compound; symmetry; method; remark; alloy formation enthalpy from the I41/a parent compounds YNbO4 and LaNbO4 [meV/atom]
LaYNb2O8; I-4; DFT-LDA; doubtful: it includes the strain energy of another functional's geometry; 14.43